Computed values

Crystal & System & Theory & Remark & ΔH(298 K) relative to separated reactants [kJ mol⁻¹] \\
\hline
post-reactive complex for WH(O)2Cl + SiH4 → WH2(O)2 + SiH3Cl (ligand exchange, gas phase) & in the singlet electronic state & ωB97M-V//ωB97X-D3(BJ) & not checked against measurements & 29.1 \\
the product complex of the gas-phase abstraction TaH3Cp2 + Br → TaH2Cp2 + HBr & doublet & PW6B95-D3(BJ)//ωB97X-D3(BJ) & not checked against measurements; strong spin-orbit coupling is left out & -133.2 \\
the product complex of the gas-phase abstraction Ti(N(CH3)2)2Cl2 + SiH3 → Ti(N(CH3)2)2Cl + SiH3Cl & doublet & r2SCAN-D4//ωB97X-D3(BJ) & not checked against measurements & -7.6 \\
intermediate in the gas-phase addition of BCl$_{3}$ to VOCl$_{3}$ to form V(BCl$_{2}$O)Cl$_{4}$ & singlet, with both the reactant and the product bonds & PBE0-D3(BJ)//ωB97X-D3(BJ) & not checked against measurements & 47.3 \\
pre-reaction adduct of WOF$_{4}$ and (CH$_{3}$)$_{3}$CNH$_{2}$ on the gas-phase protolysis path yielding WO((CH$_{3}$)$_{3}$CNH)F$_{3}$ + HF & in the singlet electronic state & PW6B95-D3(BJ)//ωB97X-D3(BJ) & not checked against measurements & -115.5 \\
reactant complex of the gas-phase ligand exchange Ni(CH2CHCH2)Cp + In(CH3)3 → Ni(CH3)Cp + In(CH2CHCH2)(CH3)2 & in the singlet electronic state & PW6B95-D3(BJ)//ωB97X-D3(BJ) & not checked against measurements & -33.8 \\
AlF$_{3}$···CH$_{3}$C(O)OH reactant complex on the gas-phase protonolysis pathway to Al(CH$_{3}$C(O)O)F$_{2}$ + HF & in the singlet electronic state & r2SCAN-D4//ωB97X-D3(BJ) & not checked against measurements & -181.5 \\
the reactant complex of the gas-phase ligand exchange VCl4 + Al(C2H5)3 → V(C2H5)Cl3 + Al(C2H5)2Cl & doublet & r2SCAN-D4//ωB97X-D3(BJ) & not checked against measurements & -29.8 \\